Calculated properties

Task: estimate the r2SCAN-D4//ωB97X-D3(BJ) result for the gas-phase dissociative ionization e⁻ + SiH2=NH → SiH2N + H⁺ + 2 e⁻ (parent molecule: silanimine) (remark: not checked against measurements).
Answer: thermodynamic threshold (T = 0 K) 18.06 eV